Computed values

According to r²SCAN+rVV10, the reaction Zr* + 4 F* + 3 C2H6(g) → Zr vacancy + ZrF(C2H5)3(g) + 3 HF(g) at a top Zr atom (originally bonded to 6 F; already out on the surface, 6.4 Å from its lattice site) on fluorinated monoclinic ZrO2(-111), with 18.0 F per nm² (in a rebuilt form of the surface, 1.33 nm² cell) (remark: this method missed its lab check on which materials etch; the last uptake includes an O atom's return to its site; the surface has many rebuilt forms, and lower ones may exist; the surface is metastable, as it has a lower form) has an energy of the overall reaction per atom removed of 10.13 eV.